Relaxed structures from a DFT study of a Si vacancy near the interface of SiO2 on 4H-SiC(1-100)

They can include metastable forms and reference structures, such as a clean host or a free molecule. Learned potentials proposed many of the starting structures, and made any amorphous part.

A periodic cell (C80H4O69Si111, charge +1, net moment 1 μB), relaxed in r2SCAN:
264
Lattice="12.3112 0 0 0 10.0772 0 -0.1149 0.7693 25.09" pbc="T T T"
C 4.592 7.205 0.143
Si 7.608 5.172 0.176
Si 4.516 5.292 0.175
C 7.745 7.078 0.193
C 1.477 7.195 0.231
H 3.008 10.044 0.177
Si 10.735 5.153 0.342
Si 1.465 5.305 0.31
C 10.727 7.045 0.36
Si 6.146 7.785 1.044
Si 6.078 2.704 1.136
Si 3.01 2.795 1.129
C 6.06 4.588 1.053
C 9.137 4.551 1.124
Si 3.04 7.776 1.122
Si 9.168 2.708 1.221
Si 12.278 2.663 1.156
C 12.285 4.548 1.172
C 3.018 4.69 1.188
Si 9.197 7.768 1.185
Si 12.266 7.772 1.172
C 3.021 9.643 1.201
C 12.216 9.65 1.191
C 6.148 9.668 1.158
C 9.175 9.664 1.175
Si 1.475 0.206 2.044
Si 4.572 0.216 2.018
C 1.508 2.099 2.036
C 4.534 2.114 2.009
Si 7.647 0.201 2.082
Si 10.705 0.197 2.09
C 7.616 2.097 2.066
C 10.726 2.092 2.072
C 6.123 7.129 2.85
Si 6.089 5.23 2.87
Si 9.16 5.223 2.907
Si 12.262 5.213 2.942
Si 3.022 5.264 2.947
C 9.186 7.12 2.941
C 12.265 7.114 2.937
C 3.029 7.152 2.921
Si 1.488 2.719 3.817
Si 4.547 2.722 3.797
Si 7.629 2.717 3.822
Si 10.72 2.715 3.83
C 1.486 4.609 3.846
C 4.562 4.613 3.807
C 7.623 4.605 3.797
C 10.707 4.602 3.813
Si 7.639 7.748 3.797
Si 10.727 7.744 3.824
Si 1.486 7.76 3.825
Si 4.578 7.765 3.781
C 1.467 9.647 3.832
C 7.645 9.636 3.844
C 4.565 9.653 3.804
C 10.712 9.632 3.854
Si 3.015 0.196 4.698
Si 6.096 0.198 4.695
Si 9.181 0.195 4.727
Si 12.246 0.197 4.735
C 3.017 2.093 4.703
C 6.089 2.092 4.689
C 9.178 2.09 4.716
C 12.255 2.094 4.72
Si 1.475 5.238 5.617
Si 4.558 5.238 5.58
Si 7.632 5.236 5.574
Si 10.713 5.236 5.587
C 1.475 7.134 5.621
C 4.566 7.135 5.582
C 7.638 7.129 5.58
C 10.722 7.126 5.602
Si 3.009 2.717 6.47
Si 6.093 2.714 6.451
Si 9.182 2.714 6.485
Si 12.247 2.718 6.489
C 3.021 4.608 6.499
C 6.093 4.603 6.462
C 9.179 4.602 6.474
C 12.237 4.609 6.507
Si 3.021 7.755 6.489
Si 6.107 7.757 6.466
Si 9.18 7.756 6.46
Si 12.241 7.756 6.513
C 3.001 9.642 6.484
C 6.093 9.642 6.469
C 9.182 9.643 6.505
C 12.23 9.642 6.532
C 4.555 2.087 7.323
C 7.635 2.088 7.348
Si 4.548 10.27 7.338
Si 7.633 10.272 7.345
C 1.464 2.092 7.373
C 10.719 2.099 7.41
Si 1.464 10.275 7.392
Si 10.694 10.28 7.435
Si 6.089 5.231 8.223
Si 9.184 5.234 8.24
C 9.185 7.127 8.23
Si 3.019 5.233 8.282
Si 12.232 5.24 8.287
C 3.019 7.129 8.29
C 6.126 7.123 8.256
C 12.221 7.136 8.321
Si 1.456 2.71 9.141
Si 4.557 2.713 9.069
Si 7.633 2.713 9.108
C 7.632 4.604 9.082
Si 4.593 7.742 9.136
Si 7.682 7.759 9.108
C 4.542 9.621 9.104
C 7.621 9.633 9.108
Si 10.727 2.72 9.19
C 1.456 4.602 9.163
C 4.579 4.602 9.162
C 10.695 4.619 9.217
Si 1.465 7.761 9.18
Si 10.655 7.766 9.181
C 1.445 9.646 9.185
C 10.664 9.65 9.276
C 3.025 2.06 9.925
C 6.078 2.068 9.938
Si 6.071 10.261 9.946
C 9.169 2.112 10.025
Si 3.023 10.24 10.01
C -0.047 2.112 10.138
Si 9.059 10.307 10.119
Si 12.235 10.286 10.138
Si 7.648 5.19 10.823
Si 1.458 5.255 10.927
C 4.685 7.119 10.927
C 7.836 7.15 10.95
Si 4.628 5.225 10.968
Si 10.683 5.24 11.018
C 1.445 7.149 10.97
C 10.499 7.187 11.019
Si 3.028 2.71 11.624
Si 6.054 2.678 11.681
C 3.017 4.604 11.747
C 9.143 7.392 11.669
C 6.143 9.665 11.712
Si 9.219 2.699 11.793
C 6.197 4.555 11.828
C 9.109 4.567 11.796
Si 3.099 7.714 11.782
Si 6.224 7.809 11.792
C 3.088 9.582 11.793
C 12.238 4.677 11.934
Si 12.17 7.789 11.874
C -0.033 9.645 11.945
Si -0.022 2.771 11.952
Si 7.757 10.362 12.366
C 4.521 2.102 12.598
C 7.613 2.129 12.56
Si 4.619 10.283 12.647
C 1.613 2.058 12.679
Si 1.595 10.221 12.715
C 10.73 2.13 12.771
O 9.149 7.622 12.965
Si 10.869 10.348 13.018
O 8.658 4.981 13.155
O 3.294 6.94 13.226
O 12.118 7.104 13.358
O 6.54 7.486 13.401
Si 7.125 4.417 13.495
Si 2.978 5.353 13.453
Si 0.045 5.51 13.634
H 10.623 2.579 13.77
O 7.319 2.797 13.839
O 7.997 9.688 13.847
O 2.133 2.518 13.981
H 4.696 9.812 14.047
Si 7.875 8.097 14.098
Si 3.777 2.787 14.154
O 1.543 5.296 14.178
O 1.813 9.684 14.225
O 3.971 4.418 14.339
O 11.095 9.957 14.587
O 11.387 5.027 14.828
O 6.511 5.094 14.778
O 4.272 2.114 15.509
O 3.028 7.757 15.713
O 7.994 7.825 15.672
Si 1.954 8.982 15.675
O 0.456 8.47 16.047
Si 11.422 9.377 16.072
O 11.203 2.985 16.443
Si 11.467 4.588 16.39
Si 6.222 5.124 16.364
O 5.284 6.429 16.587
O 10.174 8.58 16.676
O 2.476 10.115 16.716
Si 4.146 7.525 16.884
Si 4.321 2.832 16.966
O 5.616 3.774 17.007
O 7.689 5.144 16.97
O 0.605 4.87 17.081
O 11.714 10.581 17.082
O 3.094 3.856 17.187
O 10.323 5.353 17.214
Si 8.658 8.303 17.152
O 4.785 9.013 17.185
Si 11.845 2.002 17.567
O 1.08 2.396 17.812
O 7.878 9.575 17.849
Si 3.726 10.143 17.761
Si 1.651 3.913 17.887
O 4.335 1.555 17.965
Si 8.896 5.45 17.96
O 3.288 7.108 18.198
O 8.678 7.063 18.223
O 11.095 2.241 18.965
O 8.835 4.33 19.136
O 3.231 9.59 19.201
O 1.831 4.367 19.418
Si 8.041 10.16 19.415
Si 3.336 8.001 19.557
O 9.614 9.773 19.577
O 7.899 1.744 19.723
O 4.804 7.727 20.159
Si 8.537 3.211 20.306
O 11.686 8.156 20.336
O 2.065 7.602 20.438
O 7.013 9.269 20.359
Si 11.284 2.18 20.574
Si 10.67 9.375 20.732
Si 1.204 4.35 20.908
O 11.529 0.645 21.043
Si 6.112 8.055 21.042
O 9.878 2.77 21.108
O 0.198 3.095 21.081
O 0.377 5.741 21.084
Si 0.6 7.347 21.065
O 6.931 6.664 21.233
O 7.764 4.156 21.425
O 9.653 8.974 21.918
O 2.447 4.149 21.957
Si 7.792 5.627 22.152
O 9.229 6.417 22.344
O 5.507 8.389 22.502
O 0.61 7.918 22.564
Si 9.359 7.891 23.051
O 2.929 8.967 23.098
Si 2.739 4.513 23.501
Si 1.399 8.806 23.636
Si 4.469 8.941 23.592
O 7.299 5.46 23.706
O 0.761 10.32 23.686
O 4.941 10.511 23.739
O 4.088 5.425 23.761
O 7.626 0.909 23.857
O 10.478 0.878 23.884
O 1.449 5.428 23.905
O 7.984 8.247 23.891
H 10.679 5.496 24.025
O 10.636 8.133 24.031
Si 11.968 1.049 24.559
Si 6.15 1.131 24.551
Si 9.052 1.215 24.593
O 2.845 3.267 24.577
O 5.939 2.741 24.747
O -0.11 2.668 24.767
O 9.064 2.837 24.811

A periodic cell (C80H4O69Si111, charge +1, net moment 1 μB), relaxed in r2SCAN:
264
Lattice="12.3112 0 0 0 10.0772 0 -0.1149 0.7693 25.09" pbc="T T T"
C 4.605 7.202 0.146
Si 7.621 5.17 0.182
Si 4.525 5.287 0.174
C 7.757 7.076 0.202
C 1.486 7.195 0.239
H 3.034 10.045 0.175
Si 1.475 5.304 0.317
Si 10.746 5.156 0.351
C 10.737 7.048 0.366
Si 6.093 2.704 1.14
Si 3.023 2.796 1.133
C 6.072 4.588 1.056
C 9.15 4.554 1.135
Si 3.053 7.776 1.124
Si 6.16 7.783 1.051
Si 9.183 2.71 1.23
Si 12.292 2.665 1.164
C 12.295 4.552 1.184
C 3.03 4.69 1.192
Si 9.21 7.77 1.196
Si 12.275 7.774 1.181
C 3.04 9.645 1.199
C 6.165 9.667 1.162
C 9.191 9.666 1.181
C 12.231 9.653 1.196
Si 1.495 0.21 2.041
Si 4.59 0.217 2.021
C 1.523 2.103 2.042
C 4.549 2.115 2.012
Si 7.663 0.203 2.089
Si 10.721 0.2 2.097
C 7.631 2.1 2.074
C 10.74 2.096 2.083
Si 6.106 5.232 2.876
Si 9.176 5.228 2.919
C 6.143 7.132 2.859
C 3.045 7.155 2.922
Si 12.274 5.219 2.955
Si 3.038 5.267 2.951
C 9.202 7.125 2.954
C 12.272 7.12 2.953
Si 1.506 2.726 3.822
Si 4.566 2.726 3.799
Si 7.647 2.722 3.832
Si 10.737 2.723 3.842
C 4.578 4.616 3.81
C 7.64 4.611 3.81
C 10.72 4.612 3.832
Si 1.501 7.766 3.826
Si 4.595 7.769 3.781
Si 7.66 7.753 3.813
C 1.494 9.653 3.825
C 4.59 9.656 3.807
C 1.502 4.616 3.853
Si 10.735 7.751 3.85
C 7.666 9.64 3.851
C 10.732 9.64 3.862
Si 3.042 0.202 4.696
Si 6.12 0.203 4.704
Si 9.2 0.2 4.736
Si 12.277 0.206 4.723
C 3.037 2.098 4.706
C 6.107 2.095 4.695
C 9.196 2.1 4.731
C 12.275 2.104 4.727
Si 1.491 5.247 5.625
Si 4.577 5.243 5.582
Si 7.65 5.244 5.591
Si 10.724 5.248 5.612
C 1.49 7.142 5.621
C 4.585 7.14 5.576
C 7.66 7.137 5.602
C 10.722 7.138 5.646
Si 3.034 2.724 6.472
Si 6.115 2.719 6.457
Si 9.2 2.735 6.5
Si 12.269 2.736 6.497
C 3.04 4.614 6.501
C 6.108 4.605 6.465
C 9.193 4.626 6.507
C 12.253 4.625 6.525
Si 3.042 7.761 6.478
Si 6.123 7.761 6.468
Si 9.177 7.767 6.528
Si 12.26 7.768 6.522
C 3.039 9.649 6.481
C 6.127 9.646 6.483
C 9.213 9.652 6.515
C 12.277 9.657 6.506
C 4.579 2.091 7.33
Si 4.584 10.275 7.347
Si 10.753 0.228 7.39
C 1.489 2.103 7.373
C 7.656 2.091 7.353
C 10.741 2.13 7.423
Si 1.505 10.286 7.376
Si 7.67 10.282 7.359
Si 6.105 5.227 8.228
C 6.118 7.12 8.237
Si 3.038 5.239 8.281
Si 9.186 5.255 8.293
Si 12.24 5.256 8.311
C 3.034 7.134 8.268
C 12.239 7.15 8.335
C 9.152 7.151 8.368
Si 1.486 2.723 9.138
Si 4.58 2.717 9.076
Si 7.652 2.695 9.12
C 7.639 4.571 9.084
Si 4.598 7.738 9.117
C 4.6 9.625 9.117
C 7.689 9.675 9.141
Si 10.745 2.753 9.218
C 1.475 4.613 9.167
C 4.593 4.599 9.164
Si 1.503 7.768 9.163
Si 7.569 7.796 9.225
Si 10.696 7.816 9.216
C 1.507 9.654 9.166
C 10.778 9.683 9.167
C 10.699 4.667 9.276
C 3.049 2.062 9.928
C 6.095 2.08 9.958
Si 3.074 10.243 10.008
Si 6.132 10.291 9.973
Si 9.246 10.276 10.02
C -0.017 2.135 10.133
C 9.191 2.083 10.057
Si -0.003 10.312 10.087
Si 7.589 5.159 10.829
Si 1.477 5.253 10.933
C 1.53 7.147 10.949
C 4.702 7.102 10.892
Si 4.641 5.211 10.97
Si 10.659 5.348 11.103
C 10.598 7.333 11.104
Si 6.332 7.797 11.545
Si 3.047 2.708 11.627
Si 6.059 2.64 11.718
C 6.192 9.669 11.73
Si 9.208 2.716 11.812
C 3.031 4.597 11.753
C 9.084 4.616 11.84
Si 3.166 7.706 11.784
C 3.117 9.573 11.794
C 9.331 9.569 11.81
Si -0.01 2.794 11.946
C 6.173 4.502 11.866
Si 0.028 7.825 11.854
C 0.036 9.672 11.897
C 12.243 4.706 11.955
C 9.656 8.127 11.993
C 4.52 2.065 12.615
C 7.622 2.091 12.624
Si 7.7 10.29 12.628
C 1.62 2.076 12.673
C 10.733 2.108 12.739
Si 4.64 10.249 12.656
Si 1.629 10.25 12.702
Si 10.86 10.327 12.832
O 6.797 7.349 13.109
O 9.3 7.587 13.145
O 8.646 4.954 13.203
O 3.346 6.926 13.229
O -0.051 7.151 13.337
Si 7.104 4.417 13.525
Si 3.014 5.34 13.46
Si 0.099 5.548 13.644
H 10.652 2.485 13.769
O 7.309 2.798 13.884
O 2.13 2.534 13.976
Si 7.904 8.005 14.127
O 7.746 9.618 14.113
H 4.712 9.761 14.051
Si 3.778 2.765 14.156
O 1.585 5.288 14.202
O 1.793 9.732 14.225
O 4.003 4.393 14.338
O 10.867 9.795 14.374
O 6.517 5.113 14.812
O 11.4 5.136 14.828
O 4.235 2.075 15.517
O 7.937 7.663 15.7
O 2.916 7.757 15.718
Si 1.861 8.998 15.667
O 0.337 8.499 15.945
Si 11.288 9.384 15.909
O 11.11 3.083 16.42
Si 11.413 4.675 16.384
Si 6.148 5.132 16.384
O 5.187 6.43 16.549
O 10.08 8.618 16.62
O 11.606 0.607 16.78
O 2.358 10.095 16.759
Si 4.056 7.527 16.869
Si 4.246 2.823 16.959
O 5.534 3.773 17.001
O 3.014 3.852 17.132
O 0.538 4.923 17.117
O 7.57 5.158 17.084
Si 8.591 8.274 17.145
O 10.237 5.425 17.17
O 4.692 9.02 17.159
Si 11.759 2.026 17.466
O 0.99 2.417 17.743
O 7.822 9.557 17.839
Si 3.639 10.137 17.77
Si 1.587 3.922 17.865
O 4.23 1.558 17.974
Si 8.843 5.466 17.983
O 3.236 7.101 18.202
O 8.648 7.079 18.263
O 11.044 2.127 18.901
O 8.858 4.317 19.135
O 3.195 9.574 19.222
O 1.825 4.341 19.4
Si 8.017 10.137 19.405
Si 3.313 7.983 19.568
O 9.587 9.727 19.562
O 7.889 1.726 19.714
O 4.79 7.705 20.148
Si 8.538 3.193 20.296
O 11.665 8.112 20.347
O 6.994 9.251 20.358
Si 11.275 2.129 20.51
O 2.054 7.571 20.46
Si 10.649 9.34 20.718
Si 1.194 4.318 20.89
O 0.19 3.054 20.999
Si 6.099 8.033 21.036
O 11.523 10.682 21.006
O 9.887 2.737 21.071
O 0.367 5.708 21.089
Si 0.586 7.316 21.081
O 6.922 6.644 21.234
O 7.782 4.143 21.425
O 9.642 8.972 21.922
O 2.421 4.121 21.961
Si 7.797 5.616 22.154
O 9.228 6.417 22.344
O 5.495 8.371 22.495
O 0.607 7.901 22.575
Si 9.355 7.889 23.057
O 2.932 8.963 23.105
Si 2.734 4.505 23.5
Si 1.4 8.798 23.639
Si 4.475 8.935 23.595
O 7.311 5.453 23.711
O 0.765 10.314 23.685
O 4.96 10.501 23.739
O 4.085 5.419 23.758
O 7.642 0.91 23.861
O 10.491 0.881 23.888
O 1.451 5.425 23.912
O 7.982 8.244 23.897
H 10.689 5.498 24.034
O 10.632 8.134 24.037
Si 11.979 1.05 24.563
Si 6.165 1.127 24.554
Si 9.067 1.218 24.599
O 2.851 3.263 24.581
O -0.098 2.669 24.774
O 5.953 2.737 24.753
O 9.078 2.839 24.82

A periodic cell (C80H4O69Si111, charge +1, net moment 1 μB), relaxed in r2SCAN:
264
Lattice="12.3112 0 0 0 10.0772 0 -0.1149 0.7693 25.09" pbc="T T T"
Si 7.604 5.15 0.178
Si 4.506 5.263 0.173
C 7.739 7.055 0.201
C 1.459 7.164 0.238
C 4.579 7.176 0.152
H 3 10.018 0.177
Si 10.725 5.124 0.347
Si 1.452 5.273 0.309
C 10.72 7.016 0.376
C 6.054 4.558 1.045
Si 6.139 7.756 1.044
Si 6.072 2.675 1.134
Si 3.001 2.764 1.122
C 9.129 4.522 1.127
Si 3.025 7.745 1.119
Si 12.268 2.633 1.165
Si 9.16 2.678 1.228
C 12.273 4.518 1.176
C 3.007 4.657 1.179
Si 9.191 7.741 1.195
Si 12.253 7.741 1.189
C 3.013 9.613 1.199
C 6.142 9.639 1.159
C 9.168 9.635 1.183
C 12.206 9.62 1.202
Si 1.47 0.176 2.046
Si 4.566 0.186 2.015
C 1.501 2.068 2.037
C 4.526 2.083 2.002
Si 7.64 0.172 2.087
Si 10.695 0.167 2.104
C 7.608 2.067 2.069
C 10.715 2.062 2.084
C 6.122 7.097 2.842
Si 3.012 5.23 2.937
Si 6.084 5.197 2.863
Si 9.155 5.191 2.91
Si 12.25 5.181 2.949
C 3.016 7.119 2.903
C 9.184 7.087 2.944
C 12.25 7.082 2.952
Si 1.482 2.686 3.819
Si 4.542 2.688 3.791
Si 7.624 2.684 3.827
Si 10.711 2.683 3.845
C 1.479 4.574 3.84
C 4.554 4.576 3.789
C 7.618 4.571 3.794
C 10.696 4.571 3.826
Si 1.48 7.727 3.814
Si 4.565 7.732 3.751
Si 7.642 7.715 3.792
Si 10.711 7.711 3.847
C 1.468 9.615 3.831
C 4.565 9.62 3.8
C 7.643 9.602 3.847
C 10.704 9.6 3.869
Si 3.019 0.163 4.698
Si 6.096 0.168 4.697
Si 9.171 0.158 4.745
Si 12.247 0.165 4.735
C 3.015 2.058 4.702
C 6.084 2.056 4.688
C 9.167 2.058 4.735
C 12.25 2.061 4.726
C 4.548 7.099 5.525
Si 1.466 5.203 5.609
Si 4.55 5.201 5.555
Si 7.627 5.2 5.57
Si 10.698 5.201 5.606
C 1.471 7.098 5.595
C 7.641 7.092 5.564
C 10.699 7.093 5.638
C 6.083 4.553 6.431
Si 6.088 7.723 6.384
Si 3.01 2.68 6.47
Si 6.091 2.671 6.453
Si 9.171 2.684 6.508
Si 12.241 2.684 6.498
C 3.016 4.57 6.481
C 9.162 4.575 6.498
C 12.231 4.572 6.507
Si 3.02 7.718 6.45
Si 9.148 7.716 6.512
Si 12.25 7.723 6.497
C 3.017 9.607 6.487
C 6.104 9.609 6.473
C 9.175 9.603 6.531
C 12.242 9.611 6.523
C 4.559 2.044 7.33
C 7.626 2.048 7.38
C 1.466 2.058 7.374
C 10.71 2.067 7.424
Si 1.477 10.24 7.388
Si 4.567 10.234 7.352
Si 7.635 10.236 7.387
Si 10.707 10.251 7.424
C 6.071 7.079 8.097
Si 6.069 5.184 8.176
C 3.02 7.091 8.234
Si 3.013 5.194 8.258
Si 9.155 5.197 8.286
Si 12.22 5.202 8.288
C 9.114 7.096 8.345
C 12.251 7.099 8.279
Si 4.6 7.699 9.031
Si 1.459 2.678 9.142
Si 4.559 2.668 9.077
Si 7.618 2.67 9.148
C 4.569 4.543 9.125
C 7.589 4.555 9.087
Si 7.481 7.726 9.106
C 4.59 9.587 9.135
Si 10.714 2.679 9.217
C 1.456 4.571 9.155
C 10.678 4.57 9.229
Si 1.506 7.72 9.156
Si 10.698 7.75 9.158
C 1.479 9.608 9.18
C 7.631 9.599 9.194
C 10.708 9.63 9.23
C 3.028 2.022 9.934
C 6.068 2.056 10.006
Si 3.054 10.204 10.015
Si 6.104 10.257 10.048
C 9.15 2.047 10.107
C -0.042 2.082 10.137
Si 9.16 10.2 10.138
Si -0.044 10.258 10.116
C 4.93 7.012 10.739
Si 7.453 5.218 10.803
C 6.732 7.009 10.755
C 10.991 7.084 10.827
Si 1.485 5.225 10.92
Si 4.62 5.162 10.915
C 1.661 7.117 10.948
Si 10.712 5.281 11.016
Si 3.029 2.683 11.631
C 3.029 4.571 11.73
Si 3.343 7.685 11.746
Si 6.013 2.695 11.756
Si 9.191 2.802 11.832
C 9.027 4.764 11.769
Si 0.068 7.771 11.816
C 3.139 9.545 11.801
C 6.105 4.527 11.875
C 12.254 4.639 11.947
C -0.008 9.628 11.928
C 6.217 9.787 11.881
Si -0.019 2.745 11.954
Si 6.846 8.092 12.146
C 9.125 9.755 12.098
C 4.495 2.074 12.64
C 1.615 2.036 12.678
C 7.594 2.325 12.701
O 8.558 8.405 12.679
Si 1.609 10.204 12.703
Si 4.6 10.278 12.712
Si 7.625 0.543 12.824
C 10.712 2.1 12.76
Si 10.785 10.27 12.895
O 8.576 5.244 13.101
O 3.506 6.898 13.184
O 12.215 7.123 13.309
Si 3.05 5.346 13.424
Si 7.073 4.62 13.511
Si 0.103 5.53 13.613
O 6.548 7.655 13.714
H 10.671 2.493 13.789
O 7.343 3.049 13.933
O 2.108 2.522 13.984
O 1.613 5.351 14.149
H 4.623 9.804 14.111
Si 3.751 2.776 14.169
O 1.785 9.729 14.236
O 4.005 4.397 14.332
O 10.79 9.702 14.442
O 7.581 10.085 14.393
Si 7.714 8.487 14.47
O 11.432 5.128 14.828
O 6.519 5.279 14.832
O 4.245 2.116 15.533
O 2.964 7.803 15.715
Si 1.888 9.026 15.686
O 8.061 7.96 15.911
O 0.374 8.508 15.993
Si 11.35 9.429 15.965
Si 11.443 4.758 16.406
Si 6.187 5.226 16.406
O 11.103 3.182 16.516
O 11.776 0.74 16.625
O 5.213 6.501 16.624
O 2.387 10.141 16.762
Si 4.08 7.6 16.893
O 10.213 8.792 16.897
Si 4.295 2.898 16.956
O 5.602 3.831 16.979
O 3.077 3.949 17.118
O 0.582 5.016 17.111
O 7.608 5.318 17.11
O 10.273 5.555 17.166
O 4.721 9.095 17.173
Si 8.719 8.436 17.381
Si 11.833 2.087 17.458
O 1.048 2.521 17.745
Si 1.648 4.024 17.85
Si 3.665 10.216 17.777
O 4.256 1.639 17.982
Si 8.895 5.564 18.014
O 7.835 9.671 17.986
O 3.233 7.196 18.216
O 8.734 7.162 18.402
O 11.119 2.028 18.893
O 8.908 4.372 19.122
O 3.216 9.662 19.234
O 1.901 4.433 19.384
Si 8.024 10.236 19.542
Si 3.326 8.072 19.583
O 9.596 9.814 19.658
O 7.895 1.812 19.797
O 4.809 7.793 20.153
Si 8.59 3.268 20.306
O 11.679 8.162 20.347
Si 11.332 2.143 20.499
O 2.069 7.654 20.475
O 7.005 9.334 20.48
Si 10.682 9.385 20.776
O 0.254 3.083 20.93
Si 1.24 4.362 20.858
O 9.96 2.809 21.036
O 0.396 5.742 21.052
Si 0.599 7.351 21.07
Si 6.104 8.077 21.076
O 11.559 10.721 21.079
O 6.935 6.685 21.229
O 7.817 4.193 21.422
O 2.445 4.138 21.944
O 9.671 8.991 21.963
Si 7.803 5.657 22.155
O 9.241 6.435 22.344
O 5.481 8.334 22.539
O 0.586 7.892 22.579
Si 9.369 7.893 23.075
O 2.909 8.944 23.114
Si 2.727 4.491 23.495
Si 1.378 8.779 23.65
Si 4.447 8.915 23.614
O 7.303 5.463 23.699
O 0.748 10.295 23.697
O 4.931 10.482 23.741
O 4.076 5.401 23.755
O 7.62 0.882 23.859
O 10.468 0.853 23.894
O 1.434 5.401 23.901
O 7.988 8.234 23.905
H 10.668 5.477 24.027
O 10.645 8.119 24.054
Si 11.955 1.021 24.571
Si 6.143 1.102 24.552
Si 9.043 1.187 24.603
O 2.833 3.24 24.567
O 5.935 2.712 24.745
O 12.188 2.64 24.775
O 9.055 2.809 24.817
